When Ru(EtCp)2 adsorbed on hydroxylated bixbyite Y2O3(111), with 3.1 bridging OH per nm² (coverage 0.52 per nm², intact) is calculated with r2SCAN+rVV10, the shortest bond from adsorbate C to surface Y is 3.07 Å, the largest change in Ru-C bond length on adsorption is -0.014 Å and the largest change in C-C bond length on adsorption is 0.010 Å.